crystal  system  method  remark  result
initially bare Mo(110), then modified (added H: 21.5 per nm²)  recoil ejection of MoH from the surface, kick along the outward normal to the group MoH as a whole with ligands that it shared with its neighbours, which has 10 Mo-Mo, 3 Mo-H and 1 H-Mo bonds to the surface and whose Mo lies 1.17 Å below the highest atom, 0.84 nm² cell at 0 K, one trajectory after a recoil of 10.29 eV, the departing fragment being the kicked atoms with any ligands that hung on them, less any that have broken away  r²SCAN molecular dynamics  -  Δz_frag at t = 111.9 fs 3.52 Å; Δz_frag at t = 145.61 fs 4.02 Å; Δz_frag at t = 187.99 fs 4.51 Å
monoclinic HfO2(-111), OH-terminated with 2.3 terminal and 2.3 bridging groups per nm², to which 0.8 HCl per nm² were added  recoil ejection of HfCl from the surface, E_recoil = 14.87 eV applied to HfCl as a whole along the outward surface normal, 6 Hf-O surface bonds, Hf 2.41 Å below the topmost atom, 1.31 nm² cell, 0 K, single trajectory, desorbing fragment = kicked atoms and any ligands dragged along, minus those lost  r²SCAN molecular dynamics  may be off, as the trajectory didn't conserve energy well  Δz_frag at t = 176.8 fs 3.51 Å; Δz_frag at t = 229.3 fs 4.00 Å; Δz_frag at t = 289.3 fs 4.50 Å; Δz_frag at t = 361.3 fs 5.01 Å
a-SiO2 surface with 4.1 Si-CH3 moieties per nm²  recoil ejection of Si(CH3)2 from the surface, E_recoil = 15.83 eV applied to Si(CH3)2 as a whole along the outward surface normal, 2 Si-O surface bonds, Si 2.64 Å below the topmost atom, 1.45 nm² cell, 0 K, single trajectory, desorbing fragment = kicked atoms and any ligands dragged along, minus those lost  r²SCAN molecular dynamics  a learned potential made the glass  Δz_frag at t = 72.18 fs 3.50 Å; Δz_frag at t = 89.35 fs 4.02 Å; Δz_frag at t = 116.35 fs 4.52 Å; Δz_frag at t = 150.71 fs 5.01 Å; Δz_frag at t = 189.79 fs 5.51 Å; Δz_frag at t = 233.27 fs 6.00 Å